According to PET-OMat-S (machine-learned potential), trigonal ordered Mg$_{0.625}$Zn$_{0.375}$S$_{0.875}$Se$_{0.125}$ (space group P3m1, No. 156) has a heat of formation of -1.16 eV per atom.